Computed values

Calculations on the (010) face of La2OS2 (Cmc21) (7.6 Å slab) with r²SCAN yield a calculated band gap of 2.46 eV.
Calculations on the (11-20) face of GaMo4GeC2 (P-6m2) (4.6 Å slab) with PET-OMAD-S (machine-learned potential) yield a surface energy of 2.35 J/m².
Calculations on Al substituting for Zn (site 2 of 3) in Mg2Zn5O7 (R-3m) (6.67% Al) with TASK yield a calculated widest gap near the Fermi level of 2.985 eV and a calculated gap between filled and empty levels of 0.000 eV.
With r²SCAN, we obtain for V_Y^0 (site 1 of 2) in InSc3Y2N6 (Pmm2) (24-atom cell, μi = μi(pure element)) a formation energy of 9.76 eV.
With optB88-vdW, we obtain for Ge2Bi3SbTe8 (Pm) a hole mass (harmonic mean over directions) of 0.138 m_e.
With PBEsol, we obtain for the (100) face of Ba4SbTe2Br (I4/mmm) (10.3 Å slab) an ionization energy of 3.21 eV.
Calculations on Zr_Al (4-fold site) in brownmillerite-type Al2Ca2O5 (1 of 8 replaced) with LDA (remark: doubtful: it includes the strain energy of another functional's geometry) yield a substitution energy of 2.18 eV.
With r²SCAN, we obtain for Cu5RuTi6 (P4mm) a lattice constant a of 3.117 Å and a lattice constant c of 17.55 Å.
Calculations on the (110) face of SnCoRuMn (F-43m) (6.4 Å slab) with N12 yield a magnetic moment of 0.98 μB per atom.
With LDA, we obtain for Sn4Sb3AsS2Te8 (Cm) (remark: doubtful: the gap is so narrow that the bands may be crossed or inverted) a calculated band gap of 0.14 eV.
Calculations on Pb_As (site 2 of 2) in Nb3TaAs2P2 (C2) (1 of 8 replaced) with r²SCAN yield a substitution energy of 3.55 eV.
With PBEsol, we obtain for Pd2Sc3Mg (P4/mmm) (remark: without LO-TO splitting) a highest zone-center phonon of 286 cm⁻¹.
With HSE06+D3(BJ), we obtain for Cl_Se (site 4 of 4) in NbMo2VSe8 (P-6m2) (1 of 24 replaced) a largest spin moment on one atom of 1.187 μB.
With HSE06, we obtain for a neutral C vacancy (site 2 of 4) in Zr3Ta4C7 (P-1) (42-atom cell) a density of states within about 0.4 eV of the Fermi level of 0.202 states/eV per atom.
Calculations on PdMoTi2 (Fm-3m) with r²SCAN+SOC yield a density of states within about 0.2 eV of the Fermi level of 0.424 states/eV per atom and a mean Fermi velocity of 3.813 10⁵ m/s.
With r²SCAN+rVV10, we obtain for the (111) face of WFr2Br6 (Fm-3m) (6.2 Å slab) a density of states within about 0.2 eV of the Fermi level of 1.464 states/eV per atom.
Calculations on Cu2ZnSnS4 (I-4) with TASK yield a calculated widest gap near the Fermi level of 0.863 eV and a calculated gap between filled and empty levels of 0.863 eV.
Calculations on In_Y^0 (site 3 of 3) in Ga2In3Y3N8 (Pm) (32-atom supercell) with r²SCAN yield a mean outward shift of the defect site's first shell of neighbours of -0.066 Å and a largest shift of a host atom of 0.082 Å.
Calculations on the (010) surface of HgZn3STe3 (Amm2) (8.5 Å film) with PBEsol yield a surface energy of 0.34 J/m².
With PBEsol, we obtain for V_Zr^0 in a sheet of ZrHfSSe3 (48-atom supercell) (remark: doubtful) an electron affinity of 5.02 eV.
Calculations on the (10-10) face of PtMo2C (P-3m1) (5.0 Å slab) with HSE06 (remark: doubtful) yield a density of states within about 0.2 eV of the Fermi level of 0.501 states/eV per atom.
Calculations on Al4InPSb4 (I-4) with HSE06 yield a calculated band gap of 1.78 eV.
Calculations on Te_Sb (site 3 of 4) in ordered GaAs0.375Sb0.625 (Amm2) (1 of 10 replaced) with PET-OMat-S+D3(BJ) (machine-learned potential) yield a substitution energy of -0.13 eV.
Calculations on the (11-20) face of CsICl6 (R-3m) (10.0 Å slab) with PBEsol yield an electron affinity of 5.07 eV.
With HISS, we obtain for the (100) surface of FrAgF5 (C2/m) (13.3 Å film) (remark: doubtful: it includes the strain energy of another functional's geometry) a surface energy of 0.08 J/m².
With r²SCAN+D4, we obtain for InGa4Sb5 (Imm2) (remark: doubtful: it includes the strain energy of another functional's geometry) a formation energy of -0.20 eV per atom.
Calculations on Sc2Cu6Ge (C2/m) with SevenNet-0 (machine-learned potential) (remark: doubtful: it relaxed to a cell whose proportions differ from the given one's by over 8%) yield a formation energy of -0.26 eV per atom.
Calculations on the (110) surface of MnPd2Sn (Fm-3m) (6.7 Å film) with r²SCAN (remark: doubtful) yield a spin polarisation near the Fermi level of -9.61 %.
With HSE06, we obtain for the (0001) surface of MnNi3 (P63/mmc) (6.1 Å film) (remark: doubtful: it includes the strain energy of another functional's geometry) a surface energy of 1.57 J/m².
With EAM (force field), we obtain for Cu2Co5 (C2/m) a volume of 11.3 Å³ per atom.
Calculations on Se substituting for Br in NaCaClBr2 (Cmcm) (1 in 12) with HLE17 yield a net spin moment of the cell of 1 μB and a largest spin moment on one atom of 0.567 μB.
With PBEsol, we obtain for Ni_As^0 (4-fold site) in Ni4Y2GeAs3 (P-4m2) (30-atom supercell) a density of states within about 0.4 eV of the Fermi level of 0.546 states/eV per atom.